Compound; Symmetry; Case; Theory; Remark; Result
H2O2/Pd(111), clean surface; -; coverage 0.95 per nm², reacted: split into 2 × OH (on Pd), 1 O-O bond opened; vdW-DF2; "the same calculation in r2SCAN+rVV10 missed its lab check; other products may be lower"; reactive adsorption energy E_ads vs. gas-phase adsorbate (more negative = stronger binding) -2.39 eV
amorphous ternary oxide containing indium and zinc in a mole ratio of 1 to 5; -; "Zn atom (bonded to 4 O; 2.66 Å from the defect) at interstitial H (charge +1; as a hydroxyl; nearest metals Zn at 2.2 Å, Zn at 2.3 Å, Zn at 2.4 Å, Zn at 2.5 Å and Zn at 2.6 Å)"; r2SCAN meta-GGA; "not checked against measurements; a learned potential made the glass; without the cell's charged background, about 0.2 eV higher per unit of positive charge; with the core hole its sign may differ"; "initial-state Zn 1s core-level shift (CLS) from the mean Zn binding energy in the defect-free film -0.07 eV; ΔEB(Zn 1s, initial state) with respect to the same site in the defect-free cell -0.04 eV"
loss of one H atom from adsorbed CHC(O)CHCC to the Rh(100) surface, leaving CCCHC(C)O* and H*; -; -; r2SCAN+rVV10//rev-vdW-DF2; the same calculation in rev-vdW-DF2 missed its lab check; forward barrier Ea,fwd, referenced to the adsorbed reactant 0.73 eV
rutile SnO2; -; Cu replacing Sn (Cu_Sn), net magnetization 2 μB (q = -1), 1 μB (q = -2); r2SCAN meta-GGA; "one charge would lose its carrier to a band; such values missed their lab check"; "reorganization energy in charge state -1, from the optimized geometry of charge state -2 0.72 eV; mean number of phonons emitted (Huang–Rhys factor) on relaxing in charge state -1 from the charge -2 geometry 13; effective phonon energy ħΩ in charge state -1, along the -1/-2 configuration coordinate 47 meV; effective phonon energy ħΩ in charge state -2, along the -1/-2 configuration coordinate 45 meV; free-to-bound emission linewidth at 0 K (hole capture in charge state -2) 0.47 eV"
fluorinated monoclinic HfO2(001), with 7.6 bridging F per nm², then modified (O replaced by 2 F: 0.9 per nm²); -; recoil ejection of HfF4 from the surface, kick along the outward normal to the group HfF4 as a whole with ligands that it shared with its neighbours, which has 3 Hf-O and 3 F-Hf bonds to the surface and whose Hf lies 1.70 Å below the highest atom, 1.06 nm² cell at 0 K; r2SCAN molecular dynamics; not checked against measurements; "estimated outward kinetic energy of the ejected HfF4 after a recoil of 13.39 eV 2.80 eV; estimated outward kinetic energy of the ejected HfF4 after a recoil of 16.32 eV 5.76 eV"
a single Ge adatom on Mg(0001); -; -; r2SCAN+rVV10; this method missed its lab check on barriers; "adatom migration barrier for hopping in the most favorable direction 0.085 eV; activation energy for adatom exchange with a surface atom 0.430 eV"
aqueous [Bi(NH2OH)2(H2O)6]³⁺; -; "dodecahedral, singlet, ligand bound by 2 O on N, protonated at amine N ×2; ligand, in any protonation state: hydroxylamine"; B3LYP-D4/C-PCM with 12 explicit outer waters; -; "mean bond length from Bi to the ligand's O on N 2.276 Å; average bismuth–water bond length 2.648 Å; number of H-bonds donated to outer-shell waters 14; number of H-bonds accepted by the solute from the outer waters 2"
F-terminated m-HfO2(-111) (18.3 F nm⁻²); -; "reaction Hf* + 4 F* + 4 HCl(g) → Hf vacancy + HfCl4(g) + 4 HF(g) at a top Hf atom (originally bonded to 6 F; already out on the surface, 6.3 Å from its lattice site), rebuilt surface structure, A_cell = 1.31 nm²"; rev-vdW-DF2//r2SCAN+rVV10; "r2SCAN+rVV10 missed its lab check on which materials etch; the surface has many rebuilt forms, and lower ones may exist; the surface is metastable, as it has a lower form"; overall energy of reaction per atom etched 2.85 eV
wurtzite GaN; P63mc; Mn on Ga's site next to P on N's site, charge +1, Cs but nearly C3v symmetry, local vibrational mode: the 2nd highest of 3, in a phonon gap; r2SCAN meta-GGA; its lab check passed, but had no case like this; mode frequency (harmonic) 436 1/cm
gaseous Hf(NMe2)3(OAc); -; name: (acetato)tris(dimethylamido)hafnium; ωB97X-D3(BJ); -; "minimum N-Hf-O angle 86 °; θ_max(N–Hf–O) 144 °; oxygen–hafnium–oxygen angle 58 °"
Zn-doped BAs (F-43m, 5.7×10²⁰ cm⁻³, 1.56% of B sites substituted); -; regularly spaced neutral dopants, constrained to the pristine r2SCAN cell, no SO coupling; HSE06 on r2SCAN geometries; this method missed its lab check; "theoretical shift in band-gap energy when the undoped host is given as many holes, balanced by a uniform negative background charge -0.012 eV; optical effective mass of the undoped host with the same number of holes in a jellium background 0.331 m_0; unscreened plasma energy of the undoped host at the same hole concentration with a jellium background 1.54 eV"
reaction AlCpI* → Al(Cp)* + I* on Al/Cu-terminated η2-CuAl(001) (axes b < c < a); -; -; harmonic transition-state theory on RPBE//rev-vdW-DF2; an adsorbate has partly split; "200 °C forward rate constant, log10(k/s⁻¹) 4.7; 300 °C forward rate constant, log10(k/s⁻¹) 5.8; 400 °C forward rate constant, log10(k/s⁻¹) 6.6"
4H-SiC; P63mc; interstitial P (P_i), under the most favourable growth conditions for the dopant, Δμ_P = 0 eV relative to the elemental phase; r2SCAN with HSE06 band edges; "a lower state may be missing; the guest may have taken a host atom's site; an unsure finite-size correction; not checked against measurements"; energy of formation for net charge +5 with the electron chemical potential at the VBM 3.82 eV
diamond cubic Si; Fd-3m; Pt-Sb pair (Pt_Si–Sb_Si), charge 0, spin 1/2, about Cs symmetry, nucleus: Pt with 3 Si at 2.30 to 2.33 Å and 1 Sb at 2.55 Å, part of the defect and with the most spin; r2SCAN on HSE06 geometries; -; atomic spin population (Voronoi partitioning) 0.219 electrons
amorphous ternary oxide containing indium and gallium in a mole ratio of 3 to 1; -; O atom (bonded to 3 In at 2.06 to 2.14 Å), defect-free, melt-quenched sample 8; LAK on r2SCAN geometries; "such values missed their lab check; a learned potential made the glass"; ¹⁷O C_Q 4.39 MHz
the reaction Ni(PF3)4* → Ni(PF3)3* + PF3* on Ni/Si-terminated NiSi(010) (axes b < a < c); -; -; harmonic transition-state theory on rev-vdW-DF2; "this method missed its lab check on barriers; the surface itself rearranges; only an estimate, as no saddle converged"; "200 °C forward rate constant, log10(k/s⁻¹) -2.1; 300 °C forward rate constant, log10(k/s⁻¹) 0.4; 400 °C forward rate constant, log10(k/s⁻¹) 2.2; log10(k_rev/s⁻¹) at 300 °C, per site at unit coverages -12.5; log10 of the reactive sticking probability at 300 °C -12.9"
H-Ge(111) surface with each top Ge atom singly terminated; -; etch step (*Ge)SiH3 + HF(g) → *GeH + SiH3F(g) (HF breaking the last Si-Ge back bond), in-plane cell area of 1.25 nm²; r2SCAN+rVV10; its k-points omit Γ, so the gap may be too wide; "E_HOMO (slab, before reaction, vs. vacuum) -4.67 eV; E_LUMO (slab, before reaction, vs. vacuum) -3.19 eV; E_HOMO − E_vac of the slab (after the step, any gaseous product desorbed) -4.69 eV"
bare Mo(110); -; ordered monolayer of the phosphonic acid C6H2F5O3P (R-PO(OH)2 → RPO3H* + ½ H2, R = pentafluorophenyl), 2.86 molecules per nm², 1 per cell; rev-vdW-DF2; this kind of calculation missed its lab check; z_max(molecules) − z_max(uncoated surface), excluding H atoms 7.3 Å
alpha-quartz SiO2; P3221; Al on Si's site next to S on O's site, charge +3, atom: O with 1 Si at 1.77 Å, 1 S at 1.78 Å and 1 Al at 1.85 Å, 1.5 Å from the defect; r2SCAN meta-GGA; -; "O Bader charge q (ground state) -1.38 e; Δq_Bader(O) relative to the pristine bulk 0.24 e"
wurtzite AlN; P63mc; Ag on Al's site, charge +1, 3 unpaired electrons, no free-carrier scattering, 1e20 defects/cm³; r2SCAN + T-matrix and Boltzmann transport; "this method missed its lab check on dopants that give free carriers; the defect's scattering is probably a little low; leaves out scattering by the defect's spin or reorientation"; "defect contribution to the mean phonon scattering rate at 2 THz 4.1 ns⁻¹; defect contribution to the mean phonon scattering rate at 3 THz 270 ns⁻¹; defect contribution to the mean phonon scattering rate at 4 THz 170 ns⁻¹; defect contribution to the mean phonon scattering rate at 6 THz 62 ns⁻¹; defect contribution to the mean phonon scattering rate at 8 THz 100 ns⁻¹; defect contribution to the mean phonon scattering rate at 12 THz 150 ns⁻¹"
pre-reactive complex in the gas-phase insertion reaction of SiH3N(CH3)2 with GeH2 to give CH3N(CH3)SiH2GeH3; -; 2S+1 = 1; PW6B95-D3(BJ)//ωB97X-D3(BJ); not checked against measurements; enthalpy relative to the separated reactants at 298 K -101.8 kJ/mol
the gas-phase abstraction WOF4 + GeH3 → WOF3 + GeH3F; -; -; transition-state theory with Eckart tunneling on PW6B95-D3(BJ)//ωB97X-D3(BJ); "not checked against measurements; strong spin-orbit coupling is left out"; "log₁₀[k∞(100 °C)/(cm³ molec⁻¹ s⁻¹)] -13.3; log₁₀[k∞(200 °C)/(cm³ molec⁻¹ s⁻¹)] -13.2; log₁₀[k∞(300 °C)/(cm³ molec⁻¹ s⁻¹)] -13.1; log₁₀[k∞(400 °C)/(cm³ molec⁻¹ s⁻¹)] -13.0"
zircon-type ZrSiO4; -; F-vacancy pair (F_O–V_Zr), charge 0, spin 1/2, about C1 symmetry, nucleus: O with 1 Si at 1.61 Å and 2 Zr at 2.15 to 2.28 Å, 2.72 Å from the atom with the most spin; r2SCAN on HSE06 geometries; "this charge is never the stable one; in a test radical the isotropic part was over 25% off the all-electron value"; "a_iso(¹⁷O) -3.36 MHz; anisotropic ¹⁷O hyperfine coupling constant b (A∥ = a + 2b) -6.58 MHz"
tin interstitial in hydrogenated SiCN glass, 21 at.% hydrogen; -; charge state q = +4, lowest-energy site per supercell, averaged over supercells; r2SCAN meta-GGA; "the glass is a bond-switching model; charge or spin leaves the guest in some cells; the guest binds to a flaw of the glass in some cells"; "Bader charge of Sn 1.19 e; total magnetization 0.0 Bohr magnetons"
amorphous ternary oxide containing gallium and zinc in a mole ratio of 1 to 1; -; O atom (neighbours Ga at 1.87 Å (which has 4 O), Zn at 1.99 Å (4 O), Zn at 2.04 Å (4 O), Zn at 2.08 Å (4 O)), defect-free, melt-quenched sample 8; r2SCAN meta-GGA; "not checked against measurements; a learned potential made the glass"; initial-state O 1s core-level shift (CLS) from the mean O binding energy in the defect-free film 0.24 eV
hydroxylated α-Al2O3(0001) surface with 15.3 bridging OH groups per nm²; -; "O atom (in a molecule with no bond to the surface; bonded to C and Hf; accepting an H bond from O) of intact adsorbed Hf(MeCp)2Me(OMe), surface coverage 0.73 nm⁻²"; PBEsol ΔSCF on r2SCAN+rVV10 geometries; not checked against measurements; core-level O 1s binding-energy shift (relative to O bonded to C and Hf in gaseous Hf(MeCp)2Me(OMe)) -0.90 eV
F-adsorbed Au(100) (θ = 11.9 F/nm², initially adsorbate-free surface); -; removal of one surface atom as AuF3(g), cell area 1.34 nm²; RPBE//r2SCAN+rVV10; "not checked against measurements; a rebuilt layer, which a real surface needn't reach; an upper bound"; lowest-energy removal cost among the sites examined, any ligands taken off the surface 1.20 eV
TiSi2(001) (Strukturbericht C54, clean surface); -; N atom (bonded to 2 C and W) of intact adsorbed W(NtBu)2(NMe2)2, surface coverage 0.64 nm⁻²; RPBE ΔSCF on r2SCAN+rVV10 geometries; "its lab check passed, but had no case like this; the thin slab distorts; the surface is metastable, as it has a lower form; partly dissociated, with a bond stretched by over 18%; a bond of the surface opens"; BE(N 1s) relative to the Fermi edge with single-line experimental calibration 397.69 eV
outdiffusion of nitrogen at the ScSi(010) surface with Sc termination; -; axes c < a < b, 1.7×10¹⁴ N atoms/cm², most stable site 0–2.15 Å deep → most stable site on the surface; BEEF-vdW + harmonic transition-state theory on rescaled rev-vdW-DF2 geometries and vibrations; not checked against measurements; "log₁₀ k (T = 200 °C, k in s⁻¹) -0.1; log₁₀ k (T = 300 °C, k in s⁻¹) 2.2; log₁₀ k (T = 400 °C, k in s⁻¹) 3.8"
amorphous HfO2 on single-layer MoS2; -; "O atom (bonded to 1 H at 0.99 Å and 3 Hf at 2.27 to 2.29 Å; bonded to the added H; 5.0 Å into the amorphous HfO2 from the interface) at interstitial H (charge +1; 5.4 Å into the amorphous HfO2 from the interface) in a stack"; PBEsol ΔSCF on HSE06+D3(BJ) geometries; "atoms' shifts narrowly missed their lab check; one small model of the interface"; "core-level shift (CLS) of O 1s from its mean binding energy inside the pristine (defect-free) amorphous HfO2 1.50 eV; O 1s initial-state shift with respect to the average binding energy in the interior of the amorphous HfO2 without the defect 0.97 eV; final-state contribution to the O 1s core-level shift relative to the mean line inside defect-free amorphous HfO2 0.53 eV"
Zn on Si's site near the interface of amorphous SiO2 on amorphous InGaZnO4; -; 5.3 Å into the amorphous SiO2 from interface 1, at a site bonded to 4 O; HSE06 hybrid DFT; "one site in one model; shallow levels aren't counted"; "lowest-formation-energy charge state with the Fermi level at the valence band edge of amorphous InGaZnO4 0.00 e; thermodynamically stable charge state for EF at the a-InGaZnO4 CBM -2 e"
sinoite (Si2N2O); -; B-F pair (B_Si–F_O), charge -1, spin 1/2, about C1 symmetry, nucleus: F with 1 Si at 1.69 Å, part of the defect, 1.69 Å from the atom with the most spin; r2SCAN on HSE06 geometries; this charge is never the stable one; atomic spin population (Voronoi partitioning) 0.116 electrons